## MnAuSe2 in R-3m
r2SCAN+SOC results
orbital contribution to the Se magnetic moment with spins oriented along the c axis: 0.024 Bohr magnetons
orbital moment of Mn for a-axis magnetisation: 0.011 Bohr magnetons